formula; system; functional; remark; result
Si44N62H26 supercell representing amorphous SiN:H with 20 at% H; reaction Si-H + H2O → Si-OH + H2 of one molecule with one Si-H bond, at one 1.48 Å bond picked as typical, with the attacked Si bonded to H at 1.48, N at 1.73, N at 1.74 and N at 1.81 Å, and the leaving H to 1 Si, before the molecule comes; r2SCAN+rVV10; the glass is a bond-switching model; "Bader charge of the attacked Si 2.97 e; Bader charge of the leaving H -0.68 e"
organosilicate glass (SiCOH) with two methyl groups to three Si (modelled as Si27C18O45H54); reaction Si-O + NH3 → Si-NH2 + H-O of one molecule with one Si-O bond, at one 1.61 Å bond picked as typical, with the attacked Si bonded to 4 O, and the leaving O to 2 Si at an angle of 145° to the bond, at the transition state; r2SCAN+rVV10; the glass is a bond-switching model; "Bader charge of the attacked Si 3.23 e; Bader charge of the leaving O -1.54 e; Bader charge of the molecule's N -1.51 e; Bader charge of the transferred H 0.58 e"
organosilicate glass (SiCOH) with 25% of the bridging O atoms replaced by CH2 (Si32C16O48H32 supercell); reaction Si-C + H2O → Si-OH + H-C of one molecule with one Si-C bond, at one 1.87 Å bond picked for a low product, with the attacked Si bonded to 2 O and 2 C, and the leaving C to 2 H and 2 Si at angles of 107°, 111° and 116° to the bond, before the molecule comes; r2SCAN+rVV10; the glass is a bond-switching model; "Bader charge of the attacked Si 3.03 e; Bader charge of the leaving C -1.46 e"
hydrogenated amorphous silicon carbonitride (SiCN:H) with 39% H (modelled as Si36N22C28H54); reaction Si-CH3 + H2 → Si-H + CH4 of one molecule with one Si-CH3 bond, at one 1.86 Å bond picked for a low transition state, with the attacked Si bonded to 3 N and 1 C, and the leaving C to 3 H and 1 Si at angles of 109°, 112° and 113° to the bond, in the product; r2SCAN+rVV10; the glass is a bond-switching model; "Bader charge of the attacked Si 3.00 e; Bader charge of the molecule's attacking H -0.68 e"